LDA+SOC run on HgIn in R3̄m, #166, ε_biax = -1.2% in the (0001) plane finished: N(E) within ~0.2 eV of E_F = 0.411 states/eV per atom, average v_F = 12.38 10⁵ m/s